DFT results

r2SCAN+rVV10 predicts that Cs2KSiF7 (P4/mbm, No. 127) has a magnetization M of 0.00 Bohr magnetons per atom.
r²SCAN gives Ru4GaGe3 (Im-3m, No. 229) a magnetization M of 0.00 Bohr magnetons per atom.
r2SCAN+rVV10 predicts that LiBiO2(OH)2 (Pm, No. 6) has a magnetization M of 0.00 Bohr magnetons per atom.
r²SCAN predicts that Tb2MgNi9Cu3B3 (R-3m, No. 166) (remark: 4f moments left out) has a magnetization M of 0.00 Bohr magnetons per atom.
r2SCAN+rVV10 predicts that Bi8Mo7Se14S12 (R3, No. 146) has a magnetization M of 0.00 Bohr magnetons per atom.
r2SCAN+rVV10 gives BeS2O7 (P-421m, No. 113) a magnetization M of 0.00 Bohr magnetons per atom.
r2SCAN+rVV10 gives KBaCaYTe4 (P2/m, No. 10) a magnetization M of 0.00 Bohr magnetons per atom.
r²SCAN predicts that Hf5Pd3 (P4/mmm, No. 123) has a magnetization M of 0.00 Bohr magnetons per atom.